Compound; Symmetry; Case; Method; Remark; Result
La6InSn2; P-62m; -; HSE06; -; density of electronic states g(E) within roughly 0.2 eV on either side of the Fermi level 0.923 states/eV per atom
RuPt; P4/mmm; +1.12% shear strain between [001] and [100]; rSCAN; -; "density of electronic states g(E) within roughly 0.2 eV on either side of the Fermi level 1.323 states/eV per atom; mean Fermi speed 4.916 10⁵ m/s"
tantalum monoboride; Pnma; -; optB88-vdW; -; density of electronic states g(E) within roughly 0.2 eV on either side of the Fermi level 0.199 states/eV per atom
S₂Se₄Sn₂Ta; C2/m; -; HSE06; -; density of electronic states g(E) within roughly 0.2 eV on either side of the Fermi level 0.106 states/eV per atom
infinite-layer LaNiO₂; -; -; HSEsol; -; "density of electronic states g(E) within roughly 0.2 eV on either side of the Fermi level 0.074 states/eV per atom; spin polarisation of the electronic states near the Fermi level 75.18 %; largest atomic spin magnetic moment 0.987 μ_B"
Mn2SSe; I41/amd; on the lattice of Mg2SSe; r²SCAN; -; "density of electronic states g(E) within roughly 0.2 eV on either side of the Fermi level 0.117 states/eV per atom; spin polarisation of the electronic states near the Fermi level 40.28 %; largest atomic spin magnetic moment 4.502 μ_B"
W3Pd2; I4/mmm; +3% biaxial strain in the (110) plane, other dimensions held; HSE06; -; "density of electronic states g(E) within roughly 0.2 eV on either side of the Fermi level 0.592 states/eV per atom; total energy per atom referenced to zero strain 45.56 meV/atom; avg. in-plane stress (+ = tension) 14.84 GPa"
Pt2FeCo; Imm2; -; LDA; -; "density of electronic states g(E) within roughly 0.2 eV on either side of the Fermi level 1.115 states/eV per atom; mean Fermi speed 2.440 10⁵ m/s; spin polarisation of the electronic states near the Fermi level -45.60 %; largest atomic spin magnetic moment 2.790 μ_B; E_MCA (positive: easy axis, negative: easy plane) -0.685 meV/atom; magnetocrystalline anisotropy energy density (positive for an easy axis) -8.515 MJ/m³"
In₂S₃Se₃Zr₂; Pm; -; r²SCAN+SOC; -; density of electronic states g(E) within roughly 0.2 eV on either side of the Fermi level 0.505 states/eV per atom
Ag₄BaY; F4̄3m; on the lattice of BaYPt4; LDA (VWN); -; density of electronic states g(E) within roughly 0.2 eV on either side of the Fermi level 0.794 states/eV per atom
Ca₅Pt₄; C2/m; +2.25% biaxial strain in the (001) plane, other dimensions held; r²SCAN-L; doubtful: the k-mesh, or the interpolation on it, may be too coarse; density of electronic states g(E) within roughly 0.2 eV on either side of the Fermi level 0.286 states/eV per atom
GeNi₂Si₃W₂; P4mm; +4.5% shear strain between [100] and [001]; r²SCAN+SOC; -; density of electronic states g(E) within roughly 0.2 eV on either side of the Fermi level 0.672 states/eV per atom
MoPbSe₃Te; Pm; -; r²SCAN; -; density of electronic states g(E) within roughly 0.2 eV on either side of the Fermi level 0.595 states/eV per atom
ScB2; C2/m; on the lattice of ScC2; r²SCAN; -; density of electronic states g(E) within roughly 0.2 eV on either side of the Fermi level 0.327 states/eV per atom
NScTi₂; R3̄m; -; HSE06; -; "density of electronic states g(E) within roughly 0.2 eV on either side of the Fermi level 0.763 states/eV per atom; mean Fermi speed 2.746 10⁵ m/s"
HfSn2Se6; R-3; -1% biaxial strain in the (0001) plane; rev-vdW-DF2; -; "density of electronic states g(E) within roughly 0.2 eV on either side of the Fermi level 0.171 states/eV per atom; total energy per atom referenced to zero strain 1.403 meV/atom; avg. in-plane stress (+ = tension) -0.961 GPa"
TaW2; Fd-3m; -; WC; -; density of electronic states g(E) within roughly 0.2 eV on either side of the Fermi level 0.940 states/eV per atom
Tl2Cu3Se4; Fmmm; -; rMGGAC; -; density of electronic states g(E) within roughly 0.2 eV on either side of the Fermi level 0.675 states/eV per atom
Hf₂N₄TiZr; C2/m; -2% uniaxial strain along [100]; WC; -; density of electronic states g(E) within roughly 0.2 eV on either side of the Fermi level 0.366 states/eV per atom
Au₂Ge₂Sc₃Zn₂; Cm; -; r²SCAN; -; "density of electronic states g(E) within roughly 0.2 eV on either side of the Fermi level 0.528 states/eV per atom; Hill-averaged shear modulus G_H 46.48 GPa; isotropic Young's modulus in the Voigt–Reuss–Hill (VRH) scheme 120.9 GPa; ν_VRH 0.301; polycrystalline P-wave velocity 4.444 km s⁻¹; v_t (polycrystal) 2.372 km s⁻¹"
Cu₂GeSb₂SiTi₂; P4̄m2; -; r²SCAN+SOC; -; density of electronic states g(E) within roughly 0.2 eV on either side of the Fermi level 0.288 states/eV per atom
MoNi₃Pt₄; I4/mmm; at 6 GPa; r²SCAN; -; density of electronic states g(E) within roughly 0.2 eV on either side of the Fermi level 1.241 states/eV per atom
CoPdSi₂; P2₁; -; PBEsol; -; density of electronic states g(E) within roughly 0.2 eV on either side of the Fermi level 0.427 states/eV per atom
Al₂IrMg₄Pt; P6̄m2; at 2 GPa; mBEEF; -; density of electronic states g(E) within roughly 0.2 eV on either side of the Fermi level 0.419 states/eV per atom
LuYAsSb; R3m; on the lattice of LaYAsSb; HISS; -; density of electronic states g(E) within roughly 0.2 eV on either side of the Fermi level 0.044 states/eV per atom
Mo₆Ta; R3̄m; -; HISS; -; "density of electronic states g(E) within roughly 0.2 eV on either side of the Fermi level 0.368 states/eV per atom; total energy with respect to the I4/mmm structure 18.54 meV/atom"
CrMn₂S₆Sn; R3; -; HSE06; -; "density of electronic states g(E) within roughly 0.2 eV on either side of the Fermi level 0.200 states/eV per atom; spin polarisation of the electronic states near the Fermi level 100 %; largest atomic spin magnetic moment 4.341 μ_B"
Pt₃Ta₂; P3m1; at 12 GPa; r²SCAN; -; density of electronic states g(E) within roughly 0.2 eV on either side of the Fermi level 0.732 states/eV per atom
Pt₈Rh; I4/mmm; +1.5% uniaxial strain along [001]; PBEsol; -; "density of electronic states g(E) within roughly 0.2 eV on either side of the Fermi level 1.851 states/eV per atom; total energy per atom referenced to zero strain 1.930 meV/atom; σ (uniaxial, tension positive) 2.701 GPa"
CoMn; Pm3̄m; +4.5% uniaxial strain along [001], other dimensions held; r²SCAN; -; "density of electronic states g(E) within roughly 0.2 eV on either side of the Fermi level 0.804 states/eV per atom; mean Fermi speed 3.417 10⁵ m/s; spin polarisation of the electronic states near the Fermi level 81.86 %; largest atomic spin magnetic moment 3.064 μ_B; total energy per atom referenced to zero strain 22.54 meV/atom; σ (uniaxial, tension positive) 11.91 GPa"
AgCuGa₃Ni₃; Pmm2; -; PBEsol; -; density of electronic states g(E) within roughly 0.2 eV on either side of the Fermi level 0.484 states/eV per atom
Au₃OPSe₃; Cm; -; PBEsol; -; density of electronic states g(E) within roughly 0.2 eV on either side of the Fermi level 0.137 states/eV per atom